{"compound": "rhombohedral Ca₄Ga₃", "space_group": "R-3m, No. 166", "method": "r2SCAN", "ε_2^inter(0.5 eV)": 58, "ε_2^inter(0.75 eV)": 36, "ε_2^inter(1 eV)": 31, "ε_2^inter(1.25 eV)": 37, "ε_2^inter(1.5 eV)": 23, "ε_2^inter(2 eV)": 15}